When the (001) protactinium tetrachloride surface [I4_1/amd] (7.5 Å thick layer) is calculated with HISS, the magnetic moment per atom is 0.20 μ_B/atom.
We ran HSE on the (100) surface of LaCN2F [Cmcm] (3.8 Å film) (remark: doubtful) and found that its theoretical energy gap is 4.39 eV.
We ran PET-OMat-S (machine-learned potential) on neutral interstitial hydrogen (H_i) in Rb2Ba3Cu2Sb2S10 [C2/m] (38-atom simulation cell, with respect to the elemental phases) and found that its ΔEf is 0.40 eV.
We ran rVV10 on a neutral vanadium antisite on the tungsten site (site 2 of 2) in W2V2S7Se [P3m1] (supercell size: 36 atoms) and found that its DOS within ~0.4 eV of EF is 0.336 states/eV per atom, its spin polarisation near the Fermi level is -17.56 %, its M_tot per cell is 5.157 μB and its largest atomic spin magnetic moment is 0.796 μB.
We ran HSE06+D3(BJ) on Ga2S2Te [R-3m] and found that its theoretical energy gap is 0.00 eV.
When a neutral antimony-site vacancy (VSb) in Cs4Rb2SbBi [P-6m2] (32-atom simulation cell, with respect to the elemental phases) is calculated with GGA-PBEsol, the ΔEf is 2.28 eV.
We ran GGA-PBEsol on a neutral zinc-site vacancy (VZn) (next to 12 Zn) in Zn7Al [C2/m] (32-atom supercell, Al-rich conditions) (remark: doubtful) and found that its ΔEf is 0.42 eV.
When Ag4AlGaB2S8 [C2] is calculated with HSE, the average distance between Ga and its 4 nearest neighbours is 2.294 angstrom and the average distance between Al and its 4 nearest neighbours is 2.266 angstrom.